DFT results

[r2SCAN] α-quartz SiO₂, diffusion of the N_O-V_O complex, q = -1 (remark: At the highest saddle the closed shell isn't the lowest electronic state): migration barrier height along [0 0 1] = 4.83 eV, highest TS energy among impurity hops = 4.49 eV, upper bound on the 3D migration barrier = 4.88 eV
[r2SCAN] Ca3SiO (Pm-3m), (110) surface, ending in half a plane of Ca over CaSiO (remark: The ionisation energy lies outside the usual range, so it may be wrong): energy separation of unfilled surface states below the conduction-band bottom = 0.17 eV, tensile surface stress τ averaged over in-plane directions = 0.6 N/m
[HSE06] C16H12MnN2O4 (P-1), (011) surface, ending in NH over H (out of CH), C, C, 2 C (out of C2H) and H, from the bulk band edges: electron affinity χ = 4.16 eV
[r2SCAN+rVV10] Ta₂AgS₄ (P3̄m1): DOS at the Fermi level (SOC included) = 0.32 per eV per atom
[r2SCAN+rVV10 with HSE06 band edges] Sr2GaAlSe5 (Cmc21), Ga on Al's site, in the growth that favours it most: E_form at the VBM (q = +2) = 0.74 eV, E_form at the VBM (q = +1) = -0.08 eV, E_form at the VBM (q = 0) = 0.15 eV, E_form at the VBM (q = -1) = 2.12 eV, E_form at the VBM (q = -2) = 4.43 eV
[r2SCAN] SnAgLa₃S₇ (P6₃), (112̄0) facet, top layer a half-occupied layer of Ag₂Sn₂S₂, then 2 S, from the bulk band edges: electron affinity χ = 3.35 eV
[r2SCAN with HSE06 band edges] Ba2(BO3)Br (P-3m1), interstitial Br (remark: further charges may be stable): number of unpaired electrons (q = 0) = 1, number of unpaired electrons (q = -1) = 0.00
[HSE06] CuAg₂AsS₄ (I4̄), (101) facet, top layer a half-occupied layer of Ag, then S and Cu, from the bulk band edges: VBM depth below vacuum = 5.79 eV